{"compound": "3R-molybdenum diselenide", "system": "two-dimensional (2D) nanosheet, 4 layers", "method": "PBE+D3(BJ)", "mean distance to the nearest neighbour [Å]": 2.527, "height between the outermost atoms [Å]": 22.38, "mean spacing of the layers [Å]": 6.344}
{"compound": "(11-20)-oriented wurtzite aluminum antimonide surface", "system": "6.5 Å film", "method": "DFT (r2SCAN)", "mean distance to the nearest neighbour [Å]": 2.653, "distance between the film's outermost nuclei [Å]": 4.820, "shortest distance between two atoms [Å]": 2.631}
{"compound": "(100)-oriented tetragonal hafnia surface", "system": "3.6 Å film", "method": "DFT (PBEsol)", "remark": "doubtful", "mean distance to the nearest neighbour [Å]": 1.988, "shortest distance between two atoms [Å]": 1.988}
{"compound": "CoAg", "space_group": "R-3m", "system": "(11-20) surface, 6.8 Å film", "method": "DFT (PBE)", "mean distance to the nearest neighbour [Å]": 2.509, "distance between the film's outermost nuclei [Å]": 5.745, "shortest distance between two atoms [Å]": 2.270}